DFT results

Formula  System  Method  Remark  Surface stress along the 4.75 Å cell edge (tensile positive) [N/m]  Surface stress f_⊥ (perpendicular to the 4.75 Å cell edge, positive for tension) [N/m]  Absolute in-plane shear surface stress parallel to the 4.75 Å cell edge [N/m]
6-cation-layer α-Al₂O₃(01-12) slab (corundum, R-3c) in vacuum  indexed on a 4.8 × 4.8 × 13.0 Å cell, bare  r2SCAN+rVV10  not checked against measurements  0.06  1.62  0.00